Calculated properties

- CoTiNb<sub>2</sub>O<sub>8</sub> (C2): r2SCAN+U, with HSE06's ε∞ maximum zone-center phonon frequency with LO-TO splitting 862 cm-1, static birefringence Δn(0) 5.48
- FeV<sub>3</sub>O<sub>8</sub> (Amm2): r2SCAN+U, with HSE06's ε∞ maximum zone-center phonon frequency with LO-TO splitting 910 cm-1, maximum principal refractive index n<sub>max</sub> 2.61
- MnTi2O6 (Pnnm): r2SCAN, with HSE06's ε∞ maximum zone-center phonon frequency with LO-TO splitting 830 cm-1, static birefringence Δn(0) 4.11
- Gd3W2P3N12 (Ia-3d): r2SCAN, with PBEsol+U's ε∞ maximum zone-center phonon frequency with LO-TO splitting 1011 cm-1